First-principles data

Sn2Ge5Si (I-42m), +2% biaxial strain in the (001) plane by B3PW91 → theoretical minimum direct band gap 0.437 eV
orthorhombic ordered W0.5Mo0.5GeSi (Cmmm, orthorhombic), strained +1.5% in shear between [100] and [010] by PBE → DOS within ~0.2 eV of E_F 0.165 states/eV per atom, E(ε) − E(0) 1.761 meV per atom, τ 2.542 GPa
hexagonal SiC (P63mc, hexagonal), (0001) biaxial strain, ε = -1% by Tersoff (force field) → E(ε) − E(0) 3.913 meV per atom, avg. in-plane stress (+ = tension) -6.161 GPa
Pb4MgSe3Te2 (R3m) by PBE → crystal density 7.388 g/cm³, average nearest-neighbor distance 3.080 Å, length of lattice vector a 4.389 Å, lattice constant c 54.38 Å, average nearest-neighbor distance at the 6-coordinate Mg site 2.899 Å